DFT results

crystal  symmetry  system  theory  remark  result
amorphous InGaZnO4 with a low mass density of 5.24 g cm⁻³  -  metal atom (of those within 4 Å) whose 1s level changes most at an O vacancy (charge +2)  r²SCAN  such values missed their lab check, which had only other elements; a learned potential made the glass; some sites aren't minima in HSE06; some sites include a lasting rearrangement of the glass  average absolute ¹¹⁵In quadrupole coupling constant C_Q over 5 sites occupied by In 390 MHz; min abs(C_Q) for ¹¹⁵In over 5 sites where that atom is In 287 MHz; max. absolute ¹¹⁵In QCC (C_Q, 5 In sites) 665 MHz; spread (1 s.d.) in the absolute value of the nuclear quadrupole coupling constant C_Q of ¹¹⁵In among 5 sites where the atom is indium 157 MHz
bare Ru(0001) vs. a-HfO2 (6.7 OH/nm²)  -  initial uptake of trichloro(cyclopentadienyl)hafnium with no inhibitor, partial pressure of the precursor: 10 Pa  transition-state theory on r2SCAN+rVV10 (no better than guessing on published processes)  this method missed its lab check on sticking probabilities; first steps on ideal surfaces, not a film's selectivity; one patch of a glass that a learned potential made; this approach missed its lab check on selectivity; uptake on HfO2 may be too high; uptake on Ru(0001) may be too high  log10[uptake rate on Ru(0001) / uptake rate on HfO2] at 150 °C 0.0; log10[uptake rate on Ru(0001) / uptake rate on HfO2] at 250 °C 0.0; log10[uptake rate on Ru(0001) / uptake rate on HfO2] at 350 °C 0.0
Co  P63/mmc  cleavage through a sheet of Zr on Co sites in the (0001) plane, 4.78 Zr per nm² or 1 per 4 primitive cells of the plane, neutral cell, cut between atomic planes 1.98 Å apart  GGA-PBEsol  this method missed its lab check  E_seg per Zr atom (bulk → relaxed cleavage surface, negative values weaken cohesion) -1.20 eV; relative shift of the relaxed separation work from the pure-crystal value -18.2 %
SiBr3 adsorbed on Mo(110)  -  -  rev-vdW-DF2  some starts fell apart, so it may be short-lived  shortest Br-Mo distance (adsorbate Br, surface Mo) 2.67 angstrom; maximum Br-Si bond length within the adsorbate 2.67 angstrom